According to r2SCAN+rVV10, H2 adsorbed on methylated a-SiO2 (SiOCH model, 2.8 Si-CH3/nm², 1.4 OH/nm²) after the reaction O-H* + MoF6 → O-MoF5* + HF (1.45 nm² cell) (remark: one patch of a glass that a learned potential made; the slab may have a lower form) has a change in the cell's dipole moment on adsorption (positive if its positive end points outward) of -0.02 e Å, a zero-point correction to the adsorption energy of 0.04 eV and a harmonic entropy of adsorption (250 °C, 1 bar) of -64 J/(mol K).
According to dielectric-dependent range-separated hybrid r2SCAN, a single H atom adsorbed on a free-standing buckled antimonene monolayer (remark: such values missed their lab check) has a transition level above valence band (+1/0) of 0.87 eV, a transition level below conduction band (+1/0) of 1.65 eV, a transition level relative to the vacuum level (+1/0) of -4.76 eV, a transition level above valence band (0/-1) of 1.72 eV, a transition level below conduction band (0/-1) of 0.81 eV and a transition level relative to the vacuum level (0/-1) of -3.91 eV.
At the r2SCAN level, an O atom (bonded to 3 In and 1 Ga; 3.70 Å from the defect) at an O vacancy (charge 0; the missing O was bonded to 4 In; nearest metals In at 1.8 Å, In at 2.2 Å, In at 2.3 Å, In at 2.4 Å and Ga at 3.6 Å) in amorphous In-Ga oxide (In:Ga = 3:1) (remark: not checked against measurements; a learned potential made the glass; with the core hole its sign may differ) shows an initial-state O 1s binding-energy shift (relative to its element's mean in the defect-free film) of 0.21 eV and an initial-state O 1s binding-energy shift (relative to the same atom without the defect) of -0.08 eV.
According to r2SCAN+rVV10, the reaction Ti-O + HF → Ti-F + H-O of one molecule with one Ti-O bond in amorphous TiO2 (at one 1.88 Å bond picked for a low transition state, with the attacked Ti bonded to 6 O, and the leaving O to 3 Ti at angles of 94° and 131° to the bond, in the product) (remark: a learned potential made the glass; other bonds change too; the attacked bond doesn't fully break) has a Bader charge of the attacked Ti of 2.34 e, a Bader charge of the leaving O of -1.29 e, a Bader charge of the molecule's F of -0.66 e and a Bader charge of the transferred H of 0.66 e.
According to r2SCAN with semicore states, a Zn atom (bonded to 4 O at 1.97 to 2.11 Å) in amorphous phase of In-Ga-Zn-O with 3:1:1 cation stoichiometry (defect-free, quenched sample 3) (remark: such values missed their lab check; a learned potential made the glass) has a quadrupole coupling C_Q of ⁶⁷Zn of 37.2 MHz.
According to a collision-limit estimate on r2SCAN-D4//PBE0-D3(BJ), the gas-phase reaction AlMe2(OSiH3) → AlMe2 + OSiH3 (remark: not checked against measurements) has a log10 of an upper bound on the high-pressure rate constant in s⁻¹ (200 °C) of -43.0, a log10 of an upper bound on the high-pressure rate constant in s⁻¹ (300 °C) of -32.4 and a log10 of an upper bound on the high-pressure rate constant in s⁻¹ (400 °C) of -25.0.
At the r2SCAN with semicore states level, an O atom (bonded to 2 In and 1 Ga at 1.82 to 2.23 Å) in amorphous phase of In-Ga-Zn-O with 1:3:2 cation stoichiometry (defect-free, quenched sample 3) (remark: such values missed their lab check; a learned potential made the glass) shows a quadrupole coupling C_Q of ¹⁷O of 4.00 MHz.
According to rev-vdW-DF2, the reaction CH3CCHC* → CH2CCHC* + H* on Co/Si-terminated CoSi(100) (remark: not checked against measurements) has a reaction energy (each species adsorbed separately) of 0.48 eV.
At the HSE06 on r2SCAN+rVV10 geometries level, wurtzite-type AlN (stress-free, lowest unconstrained path found for polarization reversal in 48 formula units) (remark: not checked against measurements) shows a switching barrier of 92.0 meV per formula unit.
According to ωB97M-V//ωB97X-D3(BJ), dissociative electron ionisation of an isolated CoHF molecule giving neutral CoF, H⁺ and 2 outgoing electrons (remark: not checked against measurements; a ground state's spin is unsure; spin-contaminated) has a thermochemical threshold energy at 0 K of 16.33 eV.
According to LC-ωPBE-D3(BJ)/SMD//B3LYP-D4 with no outer waters, aqueous I⁻ association ([Cu(H2O)6]²⁺ + I⁻ = [CuI(H2O)4]⁺ + 2 H2O) (remark: the same calculation in ωB97M-V/SMD missed its lab check; the method's mean absolute error on like measurements is 8.8 log units) has a log10 of the binding constant at 25 °C of 8.9.
According to PBEsol on r2SCAN geometries, an Cu atom dissolved interstitially in amorphous InGaZnO4 (charge +1, mean over cells) (remark: not checked against measurements; a learned potential made the glass; a lower path may be missing) has a barrier to migrate 10 Å from its lowest site of 1.74 eV.
According to PBE0-D3(BJ)/SMD//B3LYP-D4, neutral hydrolysis of the B-F bond of [B(OH)2F-F]⁻ in water (3 further explicit waters, in pure water, dissociative path) (remark: this method missed its lab check; the change with temperature is unreliable) has a log10 of the Eyring rate per bond in s⁻¹ (80 °C, in pure water) of 3.5 and a log10 of the Eyring rate per bond in s⁻¹ (160 °C, in pure water) of 3.8.
At the optB88-vdW//rev-vdW-DF2 level, the dissociation of adsorbed HCOOH into adsorbed HCOO and H on C-precovered Rh(111) (4.0 C atoms per nm²) (1.01 nm² cell) (remark: the same calculation in rev-vdW-DF2 missed its lab check on clean surfaces' barriers; any barrier to entering the layer is left out) shows an energy of the transition state relative to the gas-phase reactant of -0.16 eV.
At the LC-ωPBE-D3(BJ)/SMD//B3LYP-D4 level, the aqueous-phase oxidation of Ga(OH)2(H2O)-AsH2 (a model cluster for GaAs) with H2O2 at the Ga-As bond (1 further explicit water, etchant at 1 mol/L, multistep oxidation) (remark: this method missed its lab check; B3LYP-D4 and ωB97M-V disagree, so the saddle may be misplaced; the metal has fewer neighbors than in many solids, so may react far more easily than its film; the metal may hold too few waters; ωB97M-V's barriers on metals are below measured ones) shows a Gibbs energy barrier at 25 °C (largest rise from the reactants or any minimum reached first) of 133.9 kJ/mol and a log10 of the Eyring rate per bond in s⁻¹ (25 °C, 1 mol/L of etchant) of -10.7.
At the ωB97M-V/SMD//B3LYP-D4 level, aqueous-phase Si–Ge bond scission in the SiGe cluster model Si(GeH3)(OH)2-GeH3 by HF in the presence of HCl (3 further explicit waters, etchant at 1 mol/L, its parts already together, associative path) (remark: this method missed its lab check; the change with temperature is unreliable; ωB97M-V's barriers for Ge and SiGe are far above those from measured etch rates) shows a Gibbs energy barrier at 80 °C (largest rise from the reactants or any minimum reached first) of 77.9 kJ/mol and a log10 of the Eyring rate per bond in s⁻¹ (80 °C, 1 mol/L of preassociated etchant) of 1.4.